{"compound": "TiN (100), bare", "system": "reaction Ru(chd)(CO)3 → C9H7O3Ru* + H* (by C-H scission, with the H going to the surface's N; Ru(chd)(CO)3 = tricarbonyl(1,3-cyclohexadiene)ruthenium), A = 1.16 nm² per cell", "method": "optB88-vdW//r²SCAN+rVV10", "remark": "r2SCAN+rVV10 missed its lab check on barriers", "activation energy from the adsorbed state [eV]": 1.36, "transition-state energy relative to the separated reactants [eV]": 0.02}
{"compound": "amorphous TiO2 with 4.1 OH per nm²", "system": "reaction O-H* + MoF6 → O-MoF5* + HF (with that O pulled off the surface in the product's settled form), 1.46 nm² cell", "method": "HSE06-D3(BJ)//r²SCAN+rVV10", "remark": "r2SCAN+rVV10 missed its lab check on barriers; a higher saddle may lie on the way; an unconfirmed saddle; one patch of a glass that a learned potential made", "activation energy from the adsorbed state [eV]": 0.65, "transition-state energy relative to the separated reactants [eV]": -0.21}
{"compound": "OH-terminated amorphous SiO₂ (4.1 OH nm⁻²)", "system": "reaction OH* + aniline → NHPh* + H2O, A = 1.45 nm² per cell", "method": "ωB97M-V//r²SCAN+rVV10", "remark": "r2SCAN+rVV10 missed its lab check on barriers; one patch of a glass that a learned potential made; the slab has a lower form", "activation energy from the adsorbed state [eV]": 1.94, "transition-state energy relative to the separated reactants [eV]": 0.77}
{"compound": "chlorine-covered silicon (001) 2×1 surface", "system": "reaction GeH4(g) + Cl* → GeH3* + HCl(g) (exchange with a surface group; the two bonds swap partners) at a surface Ge atom next to Si, A = 2.36 nm² per surface cell", "method": "r²SCAN+rVV10", "remark": "not checked against measurements", "activation barrier relative to the adsorbed state [eV]": 1.51, "transition-state energy relative to the separated reactants [eV]": 1.37, "reverse activation energy from the adsorbed products [eV]": 1.16}
{"compound": "Si(111), with one F on each top Si atom", "system": "etch step (*Si)3Si• + CH3Cl(g) → (*Si)3SiCl + CH3(g) (the dangling bond taking Cl from CH3Cl), 1.15 nm² cell", "method": "HSE06-D3(BJ)//r²SCAN+rVV10 with a CCSD(T) cluster correction", "remark": "this method missed its lab check on barriers; semilocal DFT tends to lower or remove radicals' barriers", "activation barrier relative to the adsorbed state [eV]": 0.51, "transition-state energy relative to the separated reactants [eV]": 0.20, "reverse activation energy from the adsorbed products [eV]": 0.77, "overall barrier including desorption (largest rise from any state to a later one) [eV]": 0.51}
{"compound": "fluorinated m-HfO₂(-111) with 18.3 F/nm²", "system": "ligand transfer F* + NbCl5 → Cl* + NbFCl4, which hands Cl to a top Hf atom (originally bonded to 5 F and 3 O), surface area of 1.31 nm² per cell", "method": "r²SCAN+rVV10", "remark": "this method missed its lab check on barriers; a higher saddle may lie on the way; the starting site has a lower form; the surface is metastable, as it has a lower form", "activation barrier relative to the adsorbed state [eV]": 0.72, "transition-state energy relative to the separated reactants [eV]": -0.12, "reverse activation energy from the adsorbed products [eV]": 0.77}
{"compound": "clean GaN(10-10), with one In atom in the nearest like top site that isn't bonded to the site", "system": "reaction Ga(CH3)3(g) → Ga(CH3)2* + CH3* (dissociative adsorption; Ga(CH3)2 goes to the N atom and CH3 to the Ga atom) at two bonded surface atoms (bare Ga and bare N), 1.32 nm² cell", "method": "ωB97M-V//r²SCAN+rVV10", "remark": "r2SCAN+rVV10 missed its lab check on barriers", "activation barrier relative to the adsorbed state [eV]": 0.04, "transition-state energy relative to the separated reactants [eV]": -1.74, "ΔE‡_rev [eV]": 0.89}
{"compound": "amorphous Si₂N₂O (1.7 NH₂/nm², 3.4 OH/nm², 3.4 NH/nm²)", "system": "reaction N-H* + PCl3 → N-PCl2* + HCl, A = 1.18 nm² per cell", "method": "optB88-vdW//r²SCAN+rVV10", "remark": "r2SCAN+rVV10 missed its lab check on barriers; its edge-sharing tetrahedra may be unusually reactive; one patch of a glass that a learned potential made; the saddle covers only part of the step; the slab has a lower form", "activation energy from the adsorbed state [eV]": 0.90, "transition-state energy relative to the separated reactants [eV]": 0.23}
{"compound": "otherwise clean Ge(111)-2×2 with adatoms", "system": "reaction H* + H* → H2(g) (recombinative desorption) at an adatom and the nearest rest atom (Ge-H and Ge-H), 1.66 nm² cell", "method": "rev-vdW-DF2//r²SCAN+rVV10", "remark": "r2SCAN+rVV10 missed its lab check on barriers; other bonds change too", "activation energy Ea [eV]": 1.09, "reverse activation energy from the adsorbed products [eV]": 0.93}
{"compound": "OH-terminated amorphous Al₂O₃ (7.2 OH nm⁻²)", "system": "reaction O-H* + Si3H8 → O-SiH(SiH3)2* + H2, A = 1.11 nm² per cell", "method": "HSE06-D3(BJ)//r²SCAN+rVV10", "remark": "r2SCAN+rVV10 missed its lab check on barriers; a higher saddle may lie on the way; includes a surface proton's move; one patch of a glass that a learned potential made; other bonds change too; the slab has a lower form", "activation energy from the adsorbed state [eV]": 1.00}
{"compound": "hydrogen-terminated 4H-SiC(0001) surface with one H bonded to each topmost Si", "system": "reaction Si-H* + MoO2Cl2 → Si-(MoO2Cl2·H)*, A = 0.98 nm² per cell", "method": "rev-vdW-DF2//r²SCAN+rVV10", "remark": "r2SCAN+rVV10 missed its lab check on barriers; on the hexagonally stacked one of this polytype's two terraces", "activation energy from the adsorbed state [eV]": 1.12, "transition-state energy relative to the separated reactants [eV]": 0.85}
{"compound": "β-Si₃N₄(0001) with 6.0 surface NH₂ and 6.0 surface NH species per square nanometre", "system": "reaction N-H* + N-Si(SiCl3)Cl2* → (N)2Si(SiCl3)Cl* + HCl (later ligand exchange; following N-H* + Si2Cl6 → N-Si(SiCl3)Cl2* + HCl; the grafted Si is bonded to one NH of the surface; SiCl3 = trichlorosilyl), A = 1.50 nm² per surface cell", "method": "HSE06-D3(BJ)//r²SCAN+rVV10", "remark": "r2SCAN+rVV10 missed its lab check on barriers; may be largely strain; the saddle may be that of another motion", "activation energy Ea [eV]": 1.60}
{"compound": "wurtzite-structure (B4) CoO(0001) with 5.7 bridging OH per nm², standing in for the native oxide of cobalt", "system": "reaction C5H7O2* + H2 → Hacac + H* at a full inhibitor layer of acetylacetone (enol) (bound by Hacac + OH* → C5H7O2* + H2O; 2.8 per nm²), A = 1.40 nm² per cell", "method": "optB88-vdW//r²SCAN+rVV10", "remark": "r2SCAN+rVV10 missed its lab check on layers' densities and losses; a higher saddle may lie on the way; this method nearly closes the oxide's gap", "activation energy from the adsorbed state [eV]": 1.30, "transition-state energy relative to the separated reactants [eV]": 1.16}
{"compound": "defective α-AlF₃(01-12) surface with one AlF₃ added as an ad-unit", "system": "ligand transfer F* + NbCl5 → Cl* + NbFCl4, which hands Cl to the added Al atom (originally bonded to 5 F), surface area of 1.92 nm² per cell", "method": "rev-vdW-DF2//r²SCAN+rVV10", "remark": "r2SCAN+rVV10 missed its lab check on barriers; a higher saddle may lie on the way; a lower path may exist; the barrier may be largely the molecule's release from another site", "activation barrier relative to the adsorbed state [eV]": 1.41, "transition-state energy relative to the separated reactants [eV]": -0.05, "reverse activation energy from the adsorbed products [eV]": 1.18, "overall barrier including desorption (largest rise from any state to a later one) [eV]": 1.56}
{"compound": "clean Si(001)-2×1 with one Sb atom at the nearest top-layer site of the same type, not bonded to the site", "system": "reaction SiH3CH3(g) → SiH2CH3* + H* (dissociative adsorption) at the two atoms of one dimer (bare Si and bare Si), A = 2.36 nm² per surface cell", "method": "HSE06-D3(BJ)//r²SCAN+rVV10", "remark": "r2SCAN+rVV10 missed its lab check on barriers", "activation barrier relative to the adsorbed state [eV]": 0.26, "transition-state energy relative to the separated reactants [eV]": -0.40, "ΔE‡_rev [eV]": 2.14}
{"compound": "pristine bixbyite Y₂O₃(111) surface", "system": "ligand transfer O* + SOCl2 → O-SOCl* + Cl*, which hands Cl to a top Y atom (originally bonded to 5 O), surface area of 1.94 nm² per cell", "method": "rev-vdW-DF2//r²SCAN+rVV10", "remark": "not checked against measurements; a lower path may exist", "activation barrier relative to the adsorbed state [eV]": 0.53, "transition-state energy relative to the separated reactants [eV]": -0.62, "activation barrier in the reverse direction [eV]": 0.93}
{"compound": "H-covered GaN(0001)", "system": "reaction H* + H* → H2(g) (recombinative desorption) at two neighbouring top atoms (B-H and Ga-H), H on three top atoms in four, 1.05 nm² cell", "method": "ωB97M-V//r²SCAN+rVV10", "remark": "r2SCAN+rVV10 missed its lab check on barriers", "activation energy Ea [eV]": 2.45, "reverse activation energy from the adsorbed products [eV]": 0.78}
{"compound": "otherwise H-covered In0.25Ga0.75N(0001)", "system": "reaction NH3(g) + CH3* → NH2* + CH4(g) (exchange with a surface group; the molecule's H atom bonds to the surface group's C atom, and the rest of the molecule stays on the surface) at a surface Ga atom, H on three top atoms in four, a neighbouring Ga bears H, 1.11 nm² cell", "method": "RPBE//r²SCAN+rVV10", "remark": "not checked against measurements; one random arrangement of the alloy", "activation barrier relative to the adsorbed state [eV]": 1.46, "transition-state energy relative to the separated reactants [eV]": 0.47, "reverse activation energy from the adsorbed products [eV]": 0.60}
{"compound": "unmodified (10-10) surface of B4-type (wurtzite) ZnO", "system": "ligand transfer O* + MoF6 → O-MoF5* + F*, which hands F to a top Zn atom (originally bonded to 3 O), surface area of 1.34 nm² per cell", "method": "RPBE//r²SCAN+rVV10", "remark": "not checked against measurements; a higher saddle may lie on the way; the saddle may be that of another motion", "activation barrier relative to the adsorbed state [eV]": 0.06, "transition-state energy relative to the separated reactants [eV]": -0.59, "activation barrier in the reverse direction [eV]": 0.21}
{"compound": "clean (110) surface of tungsten", "system": "reaction Si(nBu)(OH)3 → C4H11O3Si* + H* (by C-H scission; Si(nBu)(OH)3 = butyltrihydroxysilane), A = 1.13 nm² per cell", "method": "RPBE//r²SCAN+rVV10", "remark": "r2SCAN+rVV10 missed its lab check on barriers; crowded by its periodic images; the adsorbed molecule has a nearly broken bond", "activation energy from the adsorbed state [eV]": 0.86}
{"compound": "fluorinated rutile GeO2(110), with 5.6 terminal F and 5.6 bridging F per nm²", "system": "etch step *GeF2 + HCl(g) → *GeF2-Cl + H (on 1 O) (HCl splitting its H-Cl bond), at a site with one Ge that starts bonded to O at 1.84, O at 1.84, O at 1.86, O at 1.86, F at 1.92 and F at 1.92 Å, 1.07 nm² cell", "method": "RPBE//r²SCAN+rVV10", "remark": "not checked against measurements; sensitive to the slab's thickness", "activation barrier relative to the adsorbed reactants [eV]": 2.92, "transition-state energy relative to the separated reactants [eV]": 2.94}
{"compound": "YF₃ (010) surface", "system": "ligand transfer F* + Hacac → acac* + HF, which hands acac to a top Y atom (originally bonded to 8 F), surface area of 1.66 nm² per cell", "method": "HSE06-D3(BJ)//r²SCAN+rVV10", "remark": "r2SCAN+rVV10 missed its lab check on barriers", "activation barrier relative to the adsorbed state [eV]": 0.52, "transition-state energy relative to the separated reactants [eV]": -0.73, "reverse activation energy from the adsorbed products [eV]": 0.19, "overall barrier including desorption (largest rise from any state to a later one) [eV]": 1.13}
{"compound": "fluorine-doped silicate glass (SiOF) with 7 at% F (Si₃₆F₈O₆₈ supercell)", "system": "reaction Si-O + H2O → Si-OH + H-O of one molecule with one Si-O bond, at the bond with the lowest TS energy found", "method": "PBE0-D3(BJ) on r²SCAN+rVV10 geometries", "remark": "barely checked against measurements; the glass is a bond-switching model; probably about 0.2 eV too low, to judge by coupled cluster on molecules", "activation energy relative to the molecule's lowest-energy state next to the bond [eV]": 0.87}
{"compound": "H-covered GaN(000-1)", "system": "reaction H(g) + H* → H2(g) (abstraction by a radical) at a surface N atom, H on three top atoms in four, 1.05 nm² cell", "method": "RPBE//r²SCAN+rVV10", "remark": "r2SCAN+rVV10 missed its lab check on barriers", "activation barrier relative to the adsorbed state [eV]": 0.22, "transition-state energy relative to the separated reactants [eV]": 0.28, "reverse activation energy from the adsorbed products [eV]": 0.29, "overall energy barrier including desorption (largest rise from any state to a later one) [eV]": 0.28}